First-principles data

| Compound | Symmetry | Functional | DOS at EF with SOC [per eV per atom] |
|---|---|---|---|
| TaAgAl | P2_1/m, No. 11 | r2SCAN | 0.46 |